Calculated properties

compound	system	functional	remark	energy relative to its polar form at 2 V/nm [meV per 10-atom cell]
CuInP2S6-type monolayer of CuInP2S6 at the transition state of uniform reversal with its dipole like the polar form's	the polar form is taken with its dipole pointing up, in an applied vertical field D/ε0, positive upward, atoms held fixed	DFT-LDA	not checked against measurements	228.39